compound  space group  theory  remark  formation energy [eV/atom]
Ni3In2S2  R-3m  DFT-r2SCAN  -  -0.50
MgAgAs-type LuNiSb  -  DFT-PBEsol  -  -0.90
InAl3P4  P-4m2  PBEsol+D3  doubtful: it includes the strain energy of another functional's geometry  -0.48
ordered Sc0.5In0.5N  R3m  vdW-DF-cx  -  -1.06
Ba2ZnN2  I4/mmm  PET-OMat-S (machine-learned potential)  -  -0.48
TiWN2  P-6m2  DFT (LDA)  -  -1.48
WMo3  P4/mmm  PET-MAD-S 1.6 (machine-learned potential)  -  0.00
LiAgIn2Te4  I-4  PET-OMAD-S (machine-learned potential)  -  -0.40